Crystal & System & Method & Remark & Result \\
\hline
aqueous-phase silicon–nitrogen bond hydrolysis assisted by H$_{3}$PO$_{4}$ in silicon nitride modeled as the Si(NH$_{2}$)$_{3}$-N(SiH$_{3}$)$_{2}$ cluster & with 3 extra explicit water molecules and 1 M etchant, via an associative route & ωB97M-V/SMD//B3LYP-D4 & this method missed its lab check; the change with temperature is unreliable; probably overstates the barrier, as another protonated group would leave first; ωB97M-V's Si-N barriers are far below those from measured etch rates & ΔG‡ at 80 °C (maximum rise in G from the reactants or any prior on- or off-path minimum) 95.1 kJ/mol; log10 of the per-bond transition state theory rate in s⁻¹ at 80 °C in 1 M etchant -1.2; ΔG‡ at 160 °C (maximum rise in G from the reactants or any prior on- or off-path minimum) 94.6 kJ/mol; log10 of the per-bond transition state theory rate in s⁻¹ at 160 °C in 1 M etchant 1.5 \\
the aqueous cleavage of the In-As bond of In(OH)2(H2O)-AsH2 (a cluster model of InAs) by HF & 3 further explicit waters, etchant at 1 mol/L, a path on which the metal first binds the new group & ωB97M-V/SMD//B3LYP-D4 & this method missed its lab check; the change with temperature is unreliable; the metal has fewer neighbors than in many solids, so may react far more easily than its film; the metal may hold too few waters; ωB97M-V's barriers on metals are below measured ones & ΔG‡ at 80 °C (maximum rise in G from the reactants or any prior on- or off-path minimum) 97.0 kJ/mol; log10 of the per-bond transition state theory rate in s⁻¹ at 80 °C in 1 M etchant -1.5 \\
Si(CH$_{3}$)$_{2}$(OH)–CH$_{3}$ + H$_{3}$O⁺(aq) (Si–C acid hydrolysis, low-k OSG cluster model) & 3 more waters included explicitly, 1 mol dm⁻³ etchant, proceeds dissociatively & ωB97M-V/SMD//B3LYP-D4 & this method missed its lab check; the change with temperature is unreliable; probably too high, as the hydronium must stay beside the bond & overall free-energy barrier ΔG‡ (80 °C, largest climb from the reactants or any earlier minimum) 169.8 kJ/mol; log10 of the per-bond transition state theory rate in s⁻¹ at 80 °C in 1 M etchant -12.2; overall free-energy barrier ΔG‡ (160 °C, largest climb from the reactants or any earlier minimum) 184.8 kJ/mol; log10 of the per-bond transition state theory rate in s⁻¹ at 160 °C in 1 M etchant -9.3 \\
HF attack on a GeH$_{2}$(SiH$_{3}$)-SiH$_{3}$ cluster representing SiGe with Ge–Si bond rupture in aqueous medium & 3 additional explicit water molecules, 1 M etchant, direct pathway without adduct formation & ωB97M-V/SMD//B3LYP-D4 & this method missed its lab check; the change with temperature is unreliable; ωB97M-V's barriers for Ge and SiGe are far above those from measured etch rates & overall free-energy barrier ΔG‡ (80 °C, largest climb from the reactants or any earlier minimum) 181.6 kJ/mol; log10 of the per-bond transition state theory rate in s⁻¹ at 80 °C in 1 M etchant -14.0 \\
the aqueous cleavage of the Si-O bond of Si(C3H7)(OH)2-OSiH3 (a cluster model of a low-k film or a silane's monolayer) by OH⁻ & 3 further explicit waters, etchant at 1 mol/L, associative path & ωB97M-V/SMD//B3LYP-D4 & this method missed its lab check; the change with temperature is unreliable & overall free-energy barrier ΔG‡ (80 °C, largest climb from the reactants or any earlier minimum) 61.8 kJ/mol; log10 of the per-bond transition state theory rate in s⁻¹ at 80 °C in 1 M etchant 3.7 \\
water attack on Ge(GeH$_{3}$)$_{2}$(SiH$_{3}$)–H (molecular model of SiGe) with Ge–H bond scission in the aqueous phase & 3 additional explicit water molecules, pure water, direct pathway without an adduct & ωB97M-V/SMD//B3LYP-D4 & this method missed its lab check; the change with temperature is unreliable; ωB97M-V's barriers for Ge and SiGe are far above those from measured etch rates & overall free-energy barrier ΔG‡ (80 °C, largest climb from the reactants or any earlier minimum) 205.0 kJ/mol; log10 k (Eyring, per bond, k in s⁻¹, 80 °C, pure water) -17.5; overall free-energy barrier ΔG‡ (160 °C, largest climb from the reactants or any earlier minimum) 219.1 kJ/mol; log10 k (Eyring, per bond, k in s⁻¹, 160 °C, pure water) -13.5 \\
the aqueous cleavage of the Ge-H bond of Ge(GeH3)F2-H (a cluster model of germanium) by HF2⁻ & 3 further explicit waters, etchant at 1 mol/L, associative path & ωB97M-V/SMD//B3LYP-D4 & this method missed its lab check; the change with temperature is unreliable; ωB97M-V's barriers for Ge and SiGe are far above those from measured etch rates & overall free-energy barrier ΔG‡ (80 °C, largest climb from the reactants or any earlier minimum) 119.1 kJ/mol; log10 of the per-bond transition state theory rate in s⁻¹ at 80 °C in 1 M etchant -4.7 \\
aqueous-phase silicon–nitrogen bond hydrolysis assisted by H$_{3}$PO$_{4}$ in silicon nitride modeled as the Si(NH$_{2}$)$_{2}$(OH)-NH$_{2}$ cluster & with 3 extra explicit water molecules and 1 M etchant, via an associative route & ωB97M-V/SMD//B3LYP-D4 & this method missed its lab check; the change with temperature is unreliable; ωB97M-V's Si-N barriers are far below those from measured etch rates & overall free-energy barrier ΔG‡ (80 °C, largest climb from the reactants or any earlier minimum) 32.5 kJ/mol; log10 of the per-bond transition state theory rate in s⁻¹ at 80 °C in 1 M etchant 8.1; overall free-energy barrier ΔG‡ (160 °C, largest climb from the reactants or any earlier minimum) 33.2 kJ/mol; log10 of the per-bond transition state theory rate in s⁻¹ at 160 °C in 1 M etchant 9.0 \\
breaking of the Si-Ge bond in a cluster model of SiGe, SiH(SiH$_{3}$)$_{2}$-GeH$_{3}$, on reaction with HF$_{2}$⁻ in the aqueous phase & with 3 extra explicit water molecules and 1 M etchant, via an associative route & ωB97M-V/SMD//B3LYP-D4 & this method missed its lab check; the change with temperature is unreliable; a lower path may exist; ωB97M-V's barriers for Ge and SiGe are far above those from measured etch rates & overall free-energy barrier ΔG‡ (80 °C, largest climb from the reactants or any earlier minimum) 121.3 kJ/mol; log10 of the per-bond transition state theory rate in s⁻¹ at 80 °C in 1 M etchant -5.1 \\
the aqueous cleavage of the Si-O bond of Si(OSiH3)2F-OSiH3 (a cluster model of SiO2) by F⁻ with NH4⁺ & 3 further explicit waters, etchant at 1 mol/L, its parts already together, associative path & ωB97M-V/SMD//B3LYP-D4 & this method missed its lab check; the change with temperature is unreliable & overall free-energy barrier ΔG‡ (80 °C, largest climb from the reactants or any earlier minimum) 84.8 kJ/mol; log10 k (Eyring, per bond, k in s⁻¹, 80 °C, 1 M preassociated etchant) 0.3 \\
aqueous oxidation of the Si-As bond of SiH2(OH)-AsH2 (a cluster model of arsenic-doped silicon) by peracetic acid & 3 extra explicit H2O, [etchant] = 1 M, multistep oxidation pathway & ωB97M-V/SMD//B3LYP-D4 & this method missed its lab check; the change with temperature is unreliable; B3LYP-D4 and ωB97M-V disagree, so the saddle may be misplaced & overall free-energy barrier ΔG‡ (80 °C, largest climb from the reactants or any earlier minimum) 102.7 kJ/mol; log10 of the per-bond transition state theory rate in s⁻¹ at 80 °C in 1 M etchant -2.3 \\
borosilicate glass (BSG) wet-etch step in which aqueous HF$_{2}$⁻ cleaves the B–O bond of the model cluster [B(OH)$_{3}$-OSiH$_{3}$]⁻ & 3 more waters included explicitly, 1 mol dm⁻³ etchant, proceeds dissociatively & ωB97M-V/SMD//B3LYP-D4 & this method missed its lab check; the change with temperature is unreliable; continuum solvation is poor at so high a charge & overall free-energy barrier ΔG‡ (80 °C, largest climb from the reactants or any earlier minimum) 52.5 kJ/mol; log10 of the per-bond transition state theory rate in s⁻¹ at 80 °C in 1 M etchant 5.1 \\